At the DFT-r2SCAN level, GaIr2TiY in I-4m2, no. 119 shows an Im ε_inter at ħω = 3 eV of 15 and an Im ε_inter at ħω = 5 eV of 9.7.
At the DFT-r2SCAN level, In2Sc6B in Fm-3m, no. 225 shows an Im ε_inter at ħω = 3 eV of 13 and an Im ε_inter at ħω = 5 eV of 11.
At the DFT-r2SCAN level, AlFeMnTa in F-43m, no. 216 shows an Im ε_inter at ħω = 0.5 eV of 52, an Im ε_inter at ħω = 0.75 eV of 43, an Im ε_inter at ħω = 1 eV of 35, an Im ε_inter at ħω = 1.25 eV of 25, an Im ε_inter at ħω = 1.5 eV of 23 and an Im ε_inter at ħω = 2 eV of 21.
At the DFT-r2SCAN level, Zn3Pd4MgSr2 in P-4m2, no. 115 shows an Im ε_inter at ħω = 3 eV of 7.3 and an Im ε_inter at ħω = 5 eV of 3.5.